Computed values

| Formula | Symmetry | Method | Result |
|---|---|---|---|
| In2CrGeSe6 | C2/c | r²SCAN+rVV10 | avg. Bader vol. (In) 20.8 Å^3; avg. Bader vol. (Cr) 11.1 Å^3; avg. Bader vol. (Ge) 15.3 Å^3; avg. Bader vol. (Se) 29.8 Å^3 |
| CuMnFeTe4 | P4122 | r2SCAN meta-GGA | avg. Bader vol. (Cu) 16.9 Å^3; avg. Bader vol. (Mn) 12.7 Å^3; avg. Bader vol. (Fe) 12.7 Å^3; avg. Bader vol. (Te) 33.1 Å^3 |
| Co5Pt | Cmmm | r2SCAN meta-GGA | avg. Bader vol. (Co) 10.6 Å^3; avg. Bader vol. (Pt) 17.2 Å^3 |
| CaHgGe | P63mc | r2SCAN meta-GGA | avg. Bader vol. (Ca) 14.2 Å^3; avg. Bader vol. (Hg) 29.0 Å^3; avg. Bader vol. (Ge) 26.6 Å^3 |
| HfTi5C6 | C2/m | r2SCAN meta-GGA | avg. Bader vol. (Hf) 10.5 Å^3; avg. Bader vol. (Ti) 7.9 Å^3; avg. Bader vol. (C) 12.8 Å^3 |
| NbRuB | P-62m | r2SCAN meta-GGA | avg. Bader vol. (Nb) 12.0 Å^3; avg. Bader vol. (Ru) 14.9 Å^3; avg. Bader vol. (B) 9.8 Å^3 |
| Ba2Pt4InBi3 | P-4m2 | r²SCAN+rVV10 | avg. Bader vol. (Ba) 26.3 Å^3; avg. Bader vol. (Pt) 26.7 Å^3; avg. Bader vol. (In) 20.9 Å^3; avg. Bader vol. (Bi) 24.9 Å^3 |
| ZrTi3Pd2 | P4mm | r2SCAN meta-GGA | avg. Bader vol. (Zr) 18.9 Å^3; avg. Bader vol. (Ti) 12.8 Å^3; avg. Bader vol. (Pd) 22.0 Å^3 |
| Ba2NbVO6 | I4/mmm | r²SCAN+U | avg. Bader vol. (Ba) 20.8 Å^3; avg. Bader vol. (Nb) 8.9 Å^3; avg. Bader vol. (V) 8.0 Å^3; avg. Bader vol. (O) 12.4 Å^3 |
| VFePd2 | P4/mmm | r2SCAN meta-GGA | avg. Bader vol. (V) 10.4 Å^3; avg. Bader vol. (Fe) 12.0 Å^3; avg. Bader vol. (Pd) 16.9 Å^3 |
| Mn2Te3O8 | C2/c | r²SCAN+U | avg. Bader vol. (Mn) 10.5 Å^3; avg. Bader vol. (Te) 21.0 Å^3; avg. Bader vol. (O) 15.2 Å^3 |
| (O2)Pd2(HF)2(HF2)F8 | P-1 | r²SCAN+rVV10 | avg. Bader vol. (Pd) 10.4 Å^3; avg. Bader vol. (O) 10.8 Å^3; avg. Bader vol. (H) 0.8 Å^3; avg. Bader vol. (F) 14.3 Å^3 |
| caustic soda | P21/m | r²SCAN+rVV10 | avg. Bader vol. (Na) 8.2 Å^3; avg. Bader vol. (O) 18.3 Å^3; avg. Bader vol. (H) 2.5 Å^3 |
| ZrTaAl4 | F-43m | r2SCAN meta-GGA | avg. Bader vol. (Zr) 15.6 Å^3; avg. Bader vol. (Ta) 21.2 Å^3; avg. Bader vol. (Al) 15.6 Å^3 |
| Ca5La | P-6m2 | r2SCAN meta-GGA | avg. Bader vol. (Ca) 33.1 Å^3; avg. Bader vol. (La) 70.0 Å^3 |
| Cs2CrCl6 | P63mc | r²SCAN+U+rVV10 | avg. Bader vol. (Cs) 34.7 Å^3; avg. Bader vol. (Cr) 8.3 Å^3; avg. Bader vol. (Cl) 29.2 Å^3 |